First-principles data

Calculations on AgNOF4 [P4/ncc] with DFT (r2SCAN) yield a formation energy of -0.9 eV/atom.
Calculations on Sr2HfS4 [P2_1/c] with r2SCAN+rVV10 yield a formation energy of -2.2 eV/atom.
With r2SCAN+rVV10, we obtain for Mn3InGaAs4 [P3m1] a formation energy of -0.4 eV/atom.
As measured, AgInSe2 (I-42d) has a formation enthalpy of -241.8 kJ/mol. With r2SCAN+rVV10, we obtain for silver indium selenide [R-3m] a formation energy of -0.5 eV/atom.
Calculations on YIF8 [P-1] with r2SCAN+rVV10 yield a formation energy of -2.8 eV/atom.
With r2SCAN+rVV10, we obtain for ordered Ge0.5Si0.5Se2 [C2/m] a formation energy of -0.4 eV/atom.
Calculations on IrMoO6 [Pn-3] with r2SCAN+U yield a formation energy of -1.2 eV/atom.
Calculations on Ba2NiPdO5 [P1] with r2SCAN+U yield a formation energy of -1.8 eV/atom.
With DFT (r2SCAN), we obtain for Co4Si3 [P2_1] a formation energy of -0.4 eV/atom.
With DFT (r2SCAN), we obtain for Sr4SnO5 [Cm] a formation energy of -2.7 eV/atom.
With r2SCAN+rVV10, we obtain for LaSc2NbS6 [R-3m] a formation energy of -1.8 eV/atom.
With DFT (r2SCAN), we obtain for V3MoC4 [P6_3/mmc] a formation energy of -0.4 eV/atom.
Calculations on Zn3Mn5O8 [P63mc] with r2SCAN+U yield a formation energy of -1.9 eV/atom.
Calculations on Zn3SnO5 [Pbcm] with r2SCAN+rVV10 yield a formation energy of -1.6 eV/atom.
Calculations on LiPtSn2 [R-3m] (no spin) with DFT (r2SCAN) yield a formation energy of -0.5 eV/atom.
Calculations on Sn2B2O7 [C2/m] with DFT (r2SCAN) yield a formation energy of -2.1 eV/atom.